Calculated properties

| crystal | space group | case | theory | remark | result |
|---|---|---|---|---|---|
| low-density non-crystalline InGaZnO<sub>4</sub> (mass density 5.24 g/cm³) | - | O atom (bonded to 1 Ga and 3 Zn; 3.36 Å from the defect) at an O vacancy (charge 0; the missing O was bonded to 1 In, 1 Ga and 1 Zn; nearest metals Zn at 1.7 Å, In at 1.7 Å, Ga at 2.8 Å, In at 3.1 Å and Ga at 3.3 Å) | DFT-r2SCAN | not checked against measurements; a learned potential made the glass; with the core hole its sign may differ | initial-state oxygen 1s core-electron binding energy minus its mean value in the film without defects 0.01 eV; defect-induced initial-state shift in the O 1s binding energy of the same atom 0.01 eV |
| amorphous indium gallium oxide with an atomic In:Ga ratio of 2:1 | - | O atom (neighbours Ga at 1.92 Å (which has 4 O), Ga at 2.02 Å (4 O), In at 2.32 Å (6 O), In at 2.41 Å (7 O); 2.63 Å from the defect) at an O vacancy holding one H (charge +1; as H on metal; the missing O was bonded to 1 In and 2 Ga; nearest metals Ga at 2.1 Å, Ga at 2.5 Å, In at 3.1 Å, Ga at 3.2 Å and Ga at 3.6 Å) | DFT-r2SCAN | not checked against measurements; a learned potential made the glass; without the cell's charged background, about 0.2 eV higher per unit of positive charge; with the core hole its sign may differ | initial-state oxygen 1s core-electron binding energy minus its mean value in the film without defects 0.35 eV; defect-induced initial-state shift in the O 1s binding energy of the same atom 1.19 eV |
| Sb-doped Ge (Fd-3m, 3.4×10²⁰ cm⁻³, 0.781 at.% substitutional Sb) | - | periodic dopants in charge state q = 0, undoped lattice parameters from r2SCAN, w/o SOC, CB edge taken as E<sub>c</sub>(L) | DFT-r2SCAN | the same calculation in HSE06 missed its lab check; the band edge that is followed isn't the host's outermost in this method | calculated bandgap shift of the undoped host with the same number of added electrons and a uniform compensating background -0.003 eV |
| clean (111) surface of cubic bixbyite In<sub>2</sub>O<sub>3</sub> following hydrogen adsorption to a coverage of 13.5 atoms/nm² | - | reaction H(g) → H(surface), periodic surface cell, 1.78 nm² in area | HSE06//r2SCAN+rVV10 | not checked against measurements; a rebuilt layer, which a real surface needn't reach; electrons probably enter the slab's conduction band, so it's sensitive to the cell and method; its electronic state is in doubt | mean energy of reaction for building up this coverage from zero -2.45 eV |
| pre-reaction complex of the gas-phase addition WO<sub>2</sub>Cl<sub>2</sub> + NH<sub>3</sub> → WO(NH<sub>2</sub>)(OH)Cl<sub>2</sub> | - | in the singlet electronic state | r2SCAN-D4//ωB97X-D3(BJ) | not checked against measurements | ΔH_298 with respect to the isolated reactants -80.6 kJ mol⁻¹ |
| bond scission of adsorbed CH<sub>3</sub>CHC(O)CHCHCHCH that gives CH<sub>3</sub>CHC(O)CHCHCHC* and H* on iridium (111) | - | - | rev-vdW-DF2 | - | transition-state C–H bond length for the bond being broken 1.54 Å; abs(ν<sub>imag</sub>) at the TS, rigid slab 829 1/cm; total net Bader charge of the adsorbed species in the TS geometry -0.79 e; ZPE correction to E<sub>a</sub>,fwd -0.15 eV |
| NH<sub>2</sub>/NH-terminated β-Si<sub>3</sub>N<sub>4</sub>(0001) (6.0 NH<sub>2</sub> nm⁻², 6.0 NH nm⁻²) | - | band of the Mo-N stretch of N bonded to Mo and Si (mixed with the twist of NH2 bonded to two Si; one mode per cell) at the reacting site before the step N-MoCl4* + NH3 → N-MoCl3(NH2)* + HCl (earlier: MoCl5 binds at N-H and loses Cl as HCl; one surface proton had also moved), computational cell 1.5 nm² in area | r2SCAN+rVV10 | not checked against measurements | IR intensity per cell from the dynamic dipole normal to the surface 160 km/mol |
| zinc-blende SiGe | F-43m | interstitial Ge, an ordered alloy, charge +1, spin 1/2, about Cs symmetry, nucleus: Si with 4 Ge at 2.40 to 2.41 Å, 4.58 Å from the atom with the most spin, mean of 2 alike | r2SCAN on HSE06 geometries | this charge is never the stable one; the isotropic part lacks core polarization | isotropic hyperfine constant a(²⁹Si) -63.3 MHz; A<sub>dip</sub>(²⁹Si) (A∥ = A<sub>iso</sub> + 2A_dip) -2.48 MHz |
| a-InGaZnO (In:Ga:Zn = 3:1:2) | - | O atom (neighbours Ga at 1.89 Å (which has 4 O), Zn at 1.95 Å (4 O), Ga at 1.95 Å (5 O); 2.87 Å from the defect) at an O vacancy (charge +2; the missing O was bonded to 1 In, 1 Ga and 2 Zn; nearest metals Zn at 2.6 Å, Zn at 2.9 Å, Ga at 3.1 Å, In at 3.1 Å and In at 3.4 Å) | DFT-r2SCAN | such values missed their lab check; a learned potential made the glass; includes a lasting rearrangement of the glass | C_Q(¹⁷O) 6.18 MHz; asymmetry parameter of the nuclear quadrupole interaction 0.40 |
| a-InGaZnO (In:Ga:Zn = 10:1:1) | - | O atom (bonded to 3 In; 2.87 Å from the defect) at interstitial H (charge -1; as H on metal; nearest metals In at 1.9 Å, In at 2.2 Å, In at 2.5 Å, In at 3.4 Å and In at 3.6 Å) | DFT-r2SCAN | not checked against measurements; a learned potential made the glass; usually not the lowest form at this charge; includes a lasting rearrangement of the glass; without the cell's charged background, about 0.2 eV higher per unit of positive charge; with the core hole its sign may differ | initial-state oxygen 1s core-electron binding energy minus its mean value in the film without defects -0.07 eV; defect-induced initial-state shift in the O 1s binding energy of the same atom -0.09 eV |
| bond scission of adsorbed CH<sub>3</sub>CH<sub>2</sub>OH that gives CH<sub>3</sub>CHOH* and H* on tungsten (110) | - | - | r2SCAN+rVV10//rev-vdW-DF2 | the same calculation in rev-vdW-DF2 missed its lab check | activation energy from the adsorbed reactant 0.66 eV; transition-state energy referenced to the vapor-phase reactant -0.48 eV |
| gas-phase addition reaction of MoO<sub>2</sub>Br<sub>2</sub> with HCHO giving Mo(HCOO)(OH)Br<sub>2</sub> | - | - | CCSD(T)//ωB97X-D3(BJ) | not checked against measurements; its basis overbinds saddles with such heavy atoms, so the barrier is probably too low | relative enthalpy ΔH of the singlet TS in step 2 of 2 at 298 K (separated reactants as zero) 198.6 kJ mol⁻¹ |
| Mo(110), with half a layer of O in threefold hollows (2×1) | - | Cl atom (bonded to Ti; one of 2 alike) of intact adsorbed TiCl4, coverage 0.89 per nm² | r2SCAN+rVV10 | partly dissociated, with a bond stretched by over 18%; at best metastable, as a reacted form is lower | bond length d(Cl-Ti) 2.21 Å; vertical offset Δz from the highest non-H atom of the pre-adsorption surface 3.0 Å |
| zinc-blende GaP | F-43m | interstitial hydrogen, charge -1, C3v symmetry, atom: the defect's H, with 1 Ga as neighbours | DFT-r2SCAN | - | largest principal self-force constant with all other atoms frozen 6.43 eV/Å²; on-site IFC (intermediate axis, other atoms fixed) 2.43 eV/Å²; minimum principal value of the onsite force-constant tensor Φ<sub>ii</sub> (all other atoms clamped) 2.42 eV/Å²; E<sub>ZP</sub>(H) − E<sub>ZP</sub>(D) in the harmonic approximation 53 meV |
| Ge-doped 4H-SiC (P6₃mc, 1.56% of Si sites substituted, 7.6×10²⁰ cm⁻³) | - | neutral dopant in a periodic supercell, hexagonal site with 4 C neighbors, undoped r2SCAN lattice parameters, 3m site symmetry, without SOC | DFT-r2SCAN | not checked against measurements; another form is close in energy, and other methods may prefer it | valence-band shift ΔE<sub>v</sub> relative to the undoped crystal, aligned at the host cores 0.005 eV; Bloch spectral weight of the VB edge 99 %; fraction of the valence band edge state on germanium 0.6 %; change in CBM energy due to doping, with the host atom cores as reference 0.011 eV; remaining spectral weight at the bottom of the conduction band 99 %; Ge contribution to the conduction band minimum 1.0 % |
| the gas-phase dissociative ionization e⁻ + InI3 → InI2 + I⁺ + 2 e⁻ | - | - | ωB97M-V//ωB97X-D3(BJ) | not checked against measurements | reaction threshold energy from thermochemistry at 0 K 12.82 eV |
| GaBr<sub>2</sub> + I⁺ + 2e⁻ channel in the electron ionization of gas-phase GaBr<sub>2</sub>I | - | - | B2GP-PLYP-D3(BJ)//ωB97X-D3(BJ) | not checked against measurements | reaction threshold energy from thermochemistry at 0 K 13.15 eV |
| O<sub>2</sub> molecule at an interstitial site in amorphous InGaZnO with an In:Ga:Zn ratio of 4:1:1 | - | charge -2, as a peroxide ion, with O bonded to Zn at 2.13 Å, In at 2.19 Å, and O bonded to In at 2.17 Å, In at 2.32 Å | DFT-r2SCAN | a learned potential made the glass | d_O–O 1.485 Å; highest harmonic LVM wavenumber of the defect in a rigid host 865 1/cm; avg. Bader charge per atom of that O -0.70 e |
| [Si(C<sub>2</sub>O<sub>4</sub>)<sub>2</sub>(H<sub>2</sub>O)<sub>2</sub>] dissolved in water | - | octahedral, singlet, ligand bound by 4 carboxyl O; ligand, in any protonation state: oxalate | B3LYP-D4/C-PCM with no outer waters | - | r(O–H) for the most positive H 0.976 Å; E<sub>ZPE</sub> 285.7 kJ mol⁻¹; CN(Si) 6 |
| gaseous SiMe2(OH) | - | name: hydroxodimethylsilicon | ωB97M-V//ωB97X-D3(BJ) | - | RMS orbital radius of the additional electron in the relaxed negative ion 1.9 Å |
| initially bare amorphous Al2O3, after adsorbing 2.7 HF per nm² | - | 1.11 nm² cell | r2SCAN+rVV10 | a rebuilt layer, which a real surface needn't reach; from a provisional projection; one patch of a glass that a learned potential made | average ICOHP of uncleaved aluminum–oxygen back bonds before the surface is modified (raised surface Al with 1 added F attached) -5.96 eV; post-modification average ICOHP of the intact back-bonds to O from a raised surface Al coordinated to 1 added F -5.78 eV |
| C15b AuBe<sub>5</sub> | - | r2SCAN-relaxed structure | r2SCAN + spin-orbit coupling + Boltzmann transport with a constant relaxation time | the same calculation in r2SCAN missed its lab check on Hall coefficients for a constant mean free path | ordinary low-field Hall coefficient R<sub>H</sub> at 295 K (negative for electrons) -1.08 ×10⁻¹⁰ m³/C |
| bare (100) face of TiN | - | surface Ti atom (bonded to 5 N, and to N of the adsorbate; 0.2 Å above the adsorbate-free surface's top heavy atom) beside the adsorbed product of the step Hf(NMe2)4 → Hf(NMe2)3* + NMe2*, adsorbed at a surface density of 0.86 × 10¹⁴ per cm² | RPBE ΔSCF on r2SCAN+rVV10 geometries | its lab check passed, but had no case like this; the program warned about the relaxation's electronic state; its calibration, in a metal, may not carry over; the product may have lower forms | Fermi-referenced Ti 2p3/2 XPS binding energy calibrated to a single measured peak 455.18 eV |
| amorphous SiO<sub>2</sub> with a surface OH density of 4.1 nm⁻² | - | band of the bend of OH bonded to Hf and Si (one mode per cell) at the reacting site before the step O-H* + O-HfCl3* → (O)2HfCl2* + HCl (earlier: HfCl4 binds at O-H and loses Cl as HCl), computational cell 1.5 nm² in area | r2SCAN+rVV10 | not checked against measurements; one small patch, and a learned potential made the glass | IR intensity per cell from the dynamic dipole normal to the surface 88 km/mol |
| Sc-doped tetragonal (P42/nmc) Hf<sub>0.5</sub>Zr<sub>0.5</sub>O<sub>2</sub> with Sc on 6.25% of cation sites and compensating vacancies on 1.56% of O sites | - | ε<sub>xx</sub> = ε<sub>yy</sub> = 0% referred to the polar phase's (001) plane, this phase's own lowest-energy orientation, one SQS realization, Hf<sub>15</sub>Zr<sub>15</sub>Sc<sub>2</sub>O<sub>63</sub> | DFT (LDA) | the same calculation in r2SCAN+rVV10 missed its lab check | total energy difference with respect to the Pca2_1 ferroelectric film 30.3 meV per formula unit |
| the gas-phase dissociative ionization e⁻ + SiCl2(SH) → SiCl(SH)⁺ + Cl + 2 e⁻ | - | - | B2GP-PLYP-D3(BJ)//ωB97X-D3(BJ) | not checked against measurements | reaction threshold energy from thermochemistry at 0 K 11.79 eV |
| the gas-phase dissociation Zn(GeH3)Cl → ZnCl + GeH3 | - | - | ωB97M-V//ωB97X-D3(BJ) | not checked against measurements | BDE at 0 K 2.97 eV |
| hydrolytic cleavage of the silicon–carbon bond of the low-k organosilicate model compound SiF<sub>3</sub>-CH<sub>3</sub> by H<sub>3</sub>O⁺ in aqueous acid | - | 1 further explicit water, etchant at 1 mol/L, associative path | DLPNO-CCSD(T)/CBS//B3LYP-D4 plus ωB97M-V/SMD solvation | this method missed its lab check; with so few waters the separated reactants lie too high, so the etchant seems too reactive | ΔG‡ at 25 °C (maximum rise in G from the reactants or any prior minimum) 210.5 kJ mol⁻¹; log10 of the Eyring rate constant per bond (s⁻¹) at 25 °C and 1 M etchant -24.1 |
| gas-phase dissociative ionization e⁻ + In(CH2tBu)Cl2 → InCl2 + CH2tBu⁺ (rearranged) + 2 e⁻ | - | - | B2GP-PLYP-D3(BJ)//ωB97X-D3(BJ) | not checked against measurements | reaction threshold energy from thermochemistry at 0 K 9.11 eV |
| H<sub>3</sub>PO<sub>4</sub>-mediated Si–O bond scission in the SiO<sub>2</sub> model cluster SiF<sub>3</sub>-OSi(OH)<sub>2</sub>F in water | - | explicit solvation by 3 further H2O, 1 mol dm⁻³ etchant, by an associative mechanism | LC-ωPBE-D3(BJ)/SMD//B3LYP-D4 | this method missed its lab check | ΔG‡ at 25 °C (maximum rise in G from the reactants or any prior minimum) 39.2 kJ mol⁻¹; log10 of the Eyring rate constant per bond (s⁻¹) at 25 °C and 1 M etchant 5.9 |
| NbRuB | Pmma | r2SCAN structure, axes b < c < a | r2SCAN + spin-orbit coupling | - | ballistic-limit conductance per cross-sectional area, current crossing the (001) plane 0.278 ×10¹⁵ S/m²; ballistic-limit conductance per cross-sectional area, current crossing the (100) plane 0.342 ×10¹⁵ S/m²; ballistic-limit conductance per cross-sectional area, current crossing the (010) plane 0.737 ×10¹⁵ S/m²; ballistic-limit conductance per cross-sectional area, current crossing the (110) plane 0.719 ×10¹⁵ S/m²; ballistic-limit conductance per cross-sectional area, current crossing the (101) plane 0.313 ×10¹⁵ S/m²; ballistic-limit conductance per cross-sectional area, current crossing the (011) plane 0.675 ×10¹⁵ S/m² |
| rutile-phase TiO<sub>2</sub> with 5 substitutional Zr on the Ti sublattice per 8-formula-unit supercell | - | one quasi-random cell, stress-free, space group Imm2 | DFT-PBEsol | not checked against measurements | calculated band gap 2.60 eV |